Q: What does r2SCAN meta-GGA give for the Ti3Mo2Pt (010) surface [#65] (6.6 Å thick)?
A: The average nearest-neighbor distance is 2.653 Å, the extent of the slab's atomic coordinates along the surface normal is 4.492 Å and the minimum distance between any two atoms is 2.632 Å.